Computed values

| Formula | Symmetry | Functional | Result |
|---|---|---|---|
| ordered Ba<sub>0.5</sub>Sr<sub>0.5</sub>NbO<sub>3</sub> | #123 | r2SCAN | barium 5d density of states at the Fermi energy per eV per barium atom 0.052; strontium 4d density of states at the Fermi energy per eV per strontium atom 0.043; niobium 4d density of states at the Fermi energy per eV per niobium atom 0.99; oxygen 2p density of states at the Fermi energy per eV per oxygen atom 0.055 |
| Na2CaPd2O6 | C2/m | r2SCAN | b-axis electron effective mass 1.9 m0; electron effective mass along a direction 15° from [100] 2.0 m0; electron effective mass at 15° from c* 4.3 m0 |